At the r2SCAN with spin–orbit coupling level, trigonal AgSbTeO6 (P-31c, No. 163) shows a valence spin splitting of 0.00 meV, a valence spin splitting coefficient α of 0.00 eV Å, a conduction spin splitting of 0.00 meV and a conduction spin splitting coefficient α of 0.00 eV Å.
At the r2SCAN+rVV10 level, monoclinic C14H16CdCl4N2 (P21/c, No. 14) shows an electron effective mass of 5.20 m_e.
According to r2SCAN meta-GGA, cubic NbFe4Sn (F-43m, No. 216) has a plasma frequency of 1.53 eV, a rms Fermi velocity of 2.54 ×10⁵ m/s, a resistivity times mean free path of 63.5 ×10⁻¹⁶ Ω m² and a spin polarisation of current of 26 %.
At the r2SCAN meta-GGA level, tetragonal NdFe2Ge2 (I4/mmm, No. 139) shows an elastic constant (C11) of 169 GPa, an elastic constant (C12) of 83.5 GPa, an elastic constant (C13) of 69.4 GPa, an elastic constant (C33) of 178 GPa, an elastic constant (C44) of 50.3 GPa and an elastic constant (C66) of 81.3 GPa.
At the r2SCAN meta-GGA level, Mn4Co8GeSi3 (R-3m) shows a states at the Fermi level of 0.27 per eV per atom.
At the r2SCAN+U level, monoclinic LaNiTeO6 (C2, No. 5) shows a magnetisation of 0.098 T.
According to r2SCAN+U, tetragonal CoF3 (I4/mcm, No. 140) has a mean Bader charge (Co) of 2.05 e and a mean Bader charge (F) of -0.68 e.
According to r2SCAN meta-GGA, tetragonal Nb2VCo9 (P4/mmm, No. 123) has a volume of 12 Å³/atom.